Computed values

a free-standing (101) film of 8 cation layers cut from polar orthorhombic (Pca21) Hf0.5Zr0.5O2, polar axis c, Hf and Zr in alternate planes, at -1.5% biaxial strain, with 1 × (OH⁻ added on the positive face and H⁺ added on the negative face) per 36 Å² cell by r2SCAN on r2SCAN+rVV10 geometries (remark: not checked against measurements; rough, as the bare film leaves this phase) -> energy change from the bare film (per pair of charges put on the faces, taking up H2O, negative if favorable) -3.208 eV
freestanding (100)-oriented tetragonal HfO$_{2}$ (P42/nmc) thin film with a thickness of 8 cation layers, indexed to lattice parameters 3.6, 3.6 and 5.2 Å, both faces N-substituted, each with 1 × (2 N for 3 O) per 37 Å² cell by LDA on r2SCAN+rVV10 geometries (remark: not checked against measurements; it may have no barrier to the lower form; rough, as the bare film leaves this phase; only metastable) -> energy change from the bare film (per 3 O replaced by 2 N, taking up NH3 and giving off H2O, negative if favorable) 5.024 eV
a free-standing (011) film of 8 cation layers cut from polar orthorhombic (Pca21) ZrO2, polar axis c, at +1.5% biaxial strain, with 1 × (OH⁻ added on the positive face and H⁺ added on the negative face) per 39 Å² cell by LDA on r2SCAN+rVV10 geometries (remark: not checked against measurements; rough, as the bare film leaves this phase) -> energy change from the bare film (per pair of charges put on the faces, taking up H2O, negative if favorable) -1.087 eV